Formula, System, Method, Remark, Passivation reaction energy (negative if exothermic) exchanging atoms with N2 molecules (Fermi level at mid-gap of Si) [eV], "Passivation reaction energy (negative if exothermic) from NH3, releasing 3/2 H2 (Fermi level at mid-gap of Si) [eV]"
an O vacancy with added N near the interface of SiO2 on Si(001) (model 3), 0.3 Å into the Si from interface 1, r2SCAN meta-GGA, one site in one model; not checked against measurements, -1.15, -0.16